Compound  Case  Functional  Remark  Result
gas-phase reaction SiH3N(C(CH3)(NCH(CH3)2))(CH(CH3)2) → SiHN(C(CH3)(NCH(CH3)2))(CH(CH3)2) + H2  -  ωB97M(2)//PBE0-D3(BJ)  not checked against measurements  heat of reaction, ΔH, at 298 K 104.7 kJ mol⁻¹
gas-phase reaction P(NEtMe)3 → PH(NEtMe)2 + MeN=CHMe  -  r²SCAN-D4//PBE0-D3(BJ)  not checked against measurements  ΔrH(298 K) 90.7 kJ mol⁻¹
insertion reaction GaF<sub>3</sub> + SiF<sub>2</sub> → Ga(SiF<sub>3</sub>)F<sub>2</sub> in the gas phase  -  ωB97M-V//ωB97X-D3(BJ)  -  reaction enthalpy ΔH<sub>r</sub> (298 K) -221.1 kJ mol⁻¹; Gibbs free energy of reaction at 100 °C and 1 bar -161.7 kJ mol⁻¹; Gibbs free energy of reaction at 200 °C and 1 bar -145.1 kJ mol⁻¹; Gibbs free energy of reaction at 300 °C and 1 bar -128.6 kJ mol⁻¹; Gibbs free energy of reaction at 400 °C and 1 bar -112.1 kJ mol⁻¹
gas-phase reaction TiCp(NMe2)3 + H2 → TiH(NMe2)3 + CpH  -  ωB97M-V//PBE0-D3(BJ)  not checked against measurements  ΔrH(298 K) 134.9 kJ mol⁻¹; Δ<sub>r</sub>G (298 K, 1 bar) 114 kJ mol⁻¹; Δ<sub>r</sub>G (500 K, 1 bar) 101 kJ mol⁻¹; Δ<sub>r</sub>G (700 K, 1 bar) 88 kJ mol⁻¹
gas-phase reaction P(NEtMe)3 → P(NHMe)(NEtMe)2 + C2H4  -  PBE0-D3(BJ)  not checked against measurements  ΔrH(298 K) 89.1 kJ mol⁻¹; ΔS<sub>rxn</sub> at 298 K and 1 bar 168 J/(mol K)
the gas-phase reaction SiHMe(OEt)2 + NH3 → SiHMe(NH2)(OEt) + EtOH  -  CCSD(T)//PBE0-D3(BJ)  not checked against measurements  ΔrH(298 K) 50.4 kJ mol⁻¹
gas-phase reaction SiCl2 → SiCl + Cl  -  CCSD(T)//PBE0-D3(BJ)  -  heat of reaction, ΔH, at 298 K 425.9 kJ mol⁻¹
gas-phase oxidative addition Pt(CH3)2(cod) + SiH4 → PtH(SiH3)(CH3)2(cod)  cod: 1,5-cyclooctadiene  ωB97M-V//ωB97X-D3(BJ)  this method missed its lab check on transition metals' reaction enthalpies; a species has a lower, rearranged form  reaction enthalpy ΔH<sub>r</sub> (298 K) 4.3 kJ mol⁻¹; Gibbs free energy of reaction at 100 °C and 1 bar 59.9 kJ mol⁻¹; Gibbs free energy of reaction at 200 °C and 1 bar 75.0 kJ mol⁻¹; Gibbs free energy of reaction at 300 °C and 1 bar 89.9 kJ mol⁻¹; Gibbs free energy of reaction at 400 °C and 1 bar 104.7 kJ mol⁻¹
gas-phase reaction Al(CH3CH(CH2)CH3)Cl2 → AlCl2 + CH3CH(CH2)CH3  -  PBE0-D3(BJ)  not checked against measurements  heat of reaction, ΔH, at 298 K 319.3 kJ mol⁻¹; ΔS<sub>rxn</sub> (298 K, 1 bar) 180 J/(mol K)
gas-phase reaction Ru(iPr-amd)3 + H2O → Ru(OH)(iPr-amd)2 + HiPr-amd  iPr-amd: N,N'-diisopropylacetamidinato  ωB97M(2)//PBE0-D3(BJ)  not checked against measurements  ΔrH(298 K) 108.6 kJ mol⁻¹
gas-phase oxidative addition of CH<sub>3</sub>OH to MoCl<sub>4</sub> to form MoH(CH<sub>3</sub>O)Cl<sub>4</sub>  -  CCSD(T)//ωB97X-D3(BJ)  the same calculation in ωB97M-V missed its lab check on transition metals' reaction enthalpies  reaction enthalpy ΔH<sub>r</sub> (298 K) 91.3 kJ mol⁻¹
gas-phase reaction cyclo[CH2CH2CH2CH2CHCH] → cyclo[CH2CH2CHCH2CHCH] + H  -  rev-vdW-DF2//PBE0-D3(BJ)  not checked against measurements  heat of reaction, ΔH, at 298 K 404.4 kJ mol⁻¹